Simulation summary

Task: estimate the r²SCAN+rVV10 result for rutile TiO2 ((111) film strained 50% of the way to the lattice of SnO2, space group Cc, the ideal rutile cell's axes a ≤ b) (remark: not checked against measurements; the cell is polar, so this may be a frozen ferroelectric's response; undoped rutile TiO2 comes out much too soft).
Answer: formal-charge ionic polarization 14.9 μC cm⁻²